First-principles data

When the C-vacancy pair (C<sub>O</sub>–Vac<sub>O</sub>) in baddeleyite-type HfO<sub>2</sub> (4-fold Hf-coordinated O site (mean distance 2.20 Å) and 3-fold Hf-coordinated O site (mean distance 2.08 Å), total magnetic moment 1 μB for q = +3 and 0 μB for q = +2, metastable configuration for q = +3) is calculated with HISS (remark: it has rearranged away from the named sites; one charge is never the lowest (negative U); the host also self-traps holes; such barriers missed their lab check, and real ones can be far lower), the hole capture barrier E<sub>b</sub> (classical, CCD, initial charge state q = +2) is 0.62 eV and the Marcus barrier for valence-band hole capture by the +2 charge state is 0.57 eV. We ran DD-r²SCAN on substitutional W on the Si site (W<sub>Si</sub>) in β-SiC (spin magnetic moments of 1 and 2 μB in charge states +1 and 0, respectively) (remark: such barriers missed their lab check, and real ones can be far lower) and found that its classical e⁻ capture barrier (CCD curve crossing, q<sub>initial</sub> = +1) is 0.19 eV, its electron capture barrier from Marcus theory (initial charge state +1) is 0.17 eV, its hole capture barrier E<sub>b</sub> (classical, CCD, initial charge state q = 0) is 1.76 eV and its Marcus barrier for valence-band hole capture by the 0 charge state is 1.75 eV.